Calculated properties

formula  symmetry  case  theory  remark  result
rock-salt zirconium nitride(001) surface  -  6.9 Å film  GGA-PBE  -  mean nearest-neighbor separation 2.235 Å; geometric slab thickness excluding atomic radii 4.756 Å; minimum interatomic distance 2.164 Å
B20 PtAl(001) surface  No. 198  7.4 Å film  GGA-PBE  -  mean nearest-neighbor separation 2.552 Å; geometric slab thickness excluding atomic radii 5.601 Å; minimum interatomic distance 2.521 Å
TaAs  P-6m2  (11-20) surface, 10.1 Å film  GGA-PBEsol  -  mean nearest-neighbor separation 2.580 Å; geometric slab thickness excluding atomic radii 9.071 Å; minimum interatomic distance 2.552 Å
HfTiS2Se2  No. 10  freestanding sheet, 3 layers  PBE+D3(BJ)  -  mean nearest-neighbor separation 2.494 Å; thickness between the outermost atoms 14.91 Å; mean interlayer distance 5.859 Å
AuAl(010) surface  No. 11  3.5 Å film  GGA-PBE  -  mean nearest-neighbor separation 2.480 Å; geometric slab thickness excluding atomic radii 1.512 Å; minimum interatomic distance 2.480 Å
FeSe (iron selenide)  No. 129  freestanding sheet, 2 layers  rev-vdW-DF2  doubtful  mean nearest-neighbor separation 2.299 Å; thickness between the outermost atoms 8.317 Å; mean interlayer distance 5.505 Å
WZ gallium arsenide(10-10) surface  -  3.4 Å film  r²SCAN  -  mean nearest-neighbor separation 2.401 Å; geometric slab thickness excluding atomic radii 1.752 Å; minimum interatomic distance 2.401 Å
Ga2PBi(11-20) surface  No. 160  6.3 Å film  GGA-PBE  -  mean nearest-neighbor separation 2.485 Å; geometric slab thickness excluding atomic radii 5.099 Å; minimum interatomic distance 2.363 Å
Nb6AsP5  Imm2  (010) surface, 5.0 Å film  GGA-PBEsol  -  mean nearest-neighbor separation 2.448 Å; geometric slab thickness excluding atomic radii 3.323 Å; minimum interatomic distance 2.357 Å
As2Se3  C2/m  sheet, 2 layers  PBE+D3(BJ)  -  mean nearest-neighbor separation 2.529 Å; thickness between the outermost atoms 12.44 Å; mean interlayer distance 6.622 Å
Hf3VSe8  No. 12  freestanding sheet, 2 layers  PBE+D3(BJ)  doubtful  mean nearest-neighbor separation 2.587 Å; thickness between the outermost atoms 9.352 Å; mean interlayer distance 6.050 Å
2H delafossite silver aluminate(11-20) surface  -  5.8 Å film  GGA-PBEsol  -  mean nearest-neighbor separation 1.869 Å; geometric slab thickness excluding atomic radii 4.480 Å; minimum interatomic distance 1.768 Å
rock-salt scandium nitride(001) surface  No. 225  13.6 Å film  GGA-PBE  -  mean nearest-neighbor separation 2.211 Å; geometric slab thickness excluding atomic radii 11.17 Å; minimum interatomic distance 2.181 Å
HgZn2Te3(11-20) surface  No. 156  4.4 Å film  GGA-PBEsol  -  mean nearest-neighbor separation 2.595 Å; geometric slab thickness excluding atomic radii 2.990 Å; minimum interatomic distance 2.557 Å
BiSb3Te6(010) surface  No. 8  6.4 Å film  GGA-PBEsol  -  mean nearest-neighbor separation 2.847 Å; geometric slab thickness excluding atomic radii 4.471 Å; minimum interatomic distance 2.772 Å
NiFe  P4/nmm  (110) surface, 5.3 Å film  GGA-PBE  -  mean nearest-neighbor separation 2.468 Å; geometric slab thickness excluding atomic radii 3.539 Å; minimum interatomic distance 2.450 Å
In2GaSe3  No. 8  freestanding sheet, 2 layers  PBE+D3(BJ)  -  mean nearest-neighbor separation 2.561 Å; thickness between the outermost atoms 13.62 Å; mean interlayer distance 8.227 Å
VTaO4(100) surface  No. 65  13.2 Å film  GGA-PBE  -  mean nearest-neighbor separation 1.932 Å; geometric slab thickness excluding atomic radii 12.46 Å; minimum interatomic distance 1.805 Å
Mo (molybdenum)  -  thin film exposing the (001) face, about 8 Å thick, with Ta for the outermost Mo  GGA-PBE  -  mean nearest-neighbor separation 2.704 Å; thickness between the outermost atoms 6.208 Å; nearest-neighbour distance from a substitution site to the rest of the slab 2.694 Å
wurtzite cadmium telluride(10-10) surface  No. 186  7.9 Å film  GGA-PBEsol  -  mean nearest-neighbor separation 2.739 Å; geometric slab thickness excluding atomic radii 5.848 Å; minimum interatomic distance 2.697 Å
MgSc2GeO6(010) surface  No. 14  10.6 Å film  r²SCAN  -  mean nearest-neighbor separation 1.917 Å; geometric slab thickness excluding atomic radii 9.740 Å; minimum interatomic distance 1.788 Å
TaCr2  P63/mmc  (10-10) surface, 8.4 Å film  GGA-PBEsol  doubtful  mean nearest-neighbor separation 2.448 Å; geometric slab thickness excluding atomic radii 6.933 Å; minimum interatomic distance 2.209 Å
NiCoAl(110) surface  No. 216  7.8 Å film  GGA-PBE  -  mean nearest-neighbor separation 2.320 Å; geometric slab thickness excluding atomic radii 6.133 Å; minimum interatomic distance 2.280 Å
Na2PtO2  Immm  (010) surface, 7.0 Å film  GGA-PBE  -  mean nearest-neighbor separation 2.148 Å; geometric slab thickness excluding atomic radii 4.622 Å; minimum interatomic distance 2.063 Å
Sb4SSeTe4  No. 6  freestanding sheet, 2 layers  PBE+D3(BJ)  -  mean nearest-neighbor separation 2.901 Å; thickness between the outermost atoms 17.07 Å; mean interlayer distance 9.771 Å
CuCrS2 (copper chromium disulfide)  No. 160  (11-20)-oriented surface, 7.0 Å film  GGA-PBE  -  mean nearest-neighbor separation 2.261 Å; geometric slab thickness excluding atomic radii 5.528 Å; minimum interatomic distance 2.205 Å
HgTe  -  (110) film, about 7 Å thick, with S for the outermost Te  GGA-PBE  -  mean nearest-neighbor separation 2.656 Å; thickness between the outermost atoms 4.267 Å; nearest-neighbour distance from a substitution site to the rest of the slab 2.598 Å
WSTe  No. 160  freestanding sheet, 1 layer  PBE+D3(BJ)  -  mean nearest-neighbor separation 2.524 Å; thickness between the outermost atoms 3.407 Å; unit-cell parameter a 3.324 Å
ScZr2C3(001) surface  No. 139  13.8 Å film  LDA  -  mean nearest-neighbor separation 2.268 Å; geometric slab thickness excluding atomic radii 11.49 Å; minimum interatomic distance 2.214 Å
tetragonal strontium hafnate(100) surface  No. 140  5.8 Å film  GGA-PBE  -  mean nearest-neighbor separation 2.095 Å; geometric slab thickness excluding atomic radii 4.754 Å; minimum interatomic distance 1.929 Å
CsCl-type LiAg  Pm-3m  (110) surface, 11.2 Å film  GGA-PBE  -  mean nearest-neighbor separation 2.708 Å; geometric slab thickness excluding atomic radii 9.271 Å; minimum interatomic distance 2.645 Å
B2 FeCo(110) surface  No. 221  12.1 Å film  GGA-PBE  -  mean nearest-neighbor separation 2.432 Å; geometric slab thickness excluding atomic radii 10.14 Å; minimum interatomic distance 2.363 Å